Computed values

Within r²SCAN, the 36 In atoms in amorphous indium gallium zinc oxide with an atomic ratio of In:Ga:Zn = 3:2:1 (defect-free quenched configuration #3) (remark: not checked against measurements; a learned potential made the glass) is found to have a mean initial-state In 1s binding-energy shift (of the 13 bonded to 5 O, relative to the mean of all) of -0.05 eV and a mean initial-state In 1s binding-energy shift (of the 23 bonded to 6 O, relative to the mean of all) of 0.03 eV.